DFT results

## crystalline Si(110) with a nitrided SiO2 overlayer, Si atom (bonded to 3 Si at 2.35 to 2.37 Å; 0.0 Å from the defect's centre; 0.6 Å into the Si from the interface) at a Si dangling bond (backed by three Si, a centre of the Pb family) (charge -1; 0.6 Å into the Si from the interface) in a stack
HSE06 ΔSCF results
remark: atoms' shifts narrowly missed their lab check; one small model of the interface; the frozen core made Si's shifts 12% too large in test molecules
Si 2p chemical shift relative to the same atom in the absence of the defect: -1.56 eV